[r²SCAN on HSE06 geometries] baddeleyite-type hafnia, Ni_Hf, charge -1, spin 1/2, about C1 symmetry, nucleus: O with 1 Ni at 2.02 Å and 3 Hf at 2.16 to 2.26 Å, 2.02 Å from the atom with the most spin (remark: the ground state is unsure; in a test radical the isotropic part was over 25% off the all-electron value): isotropic ¹⁷O hyperfine coupling a = -1.90 MHz, axial ¹⁷O hyperfine coupling b (A∥ = a + 2b) = 4.63 MHz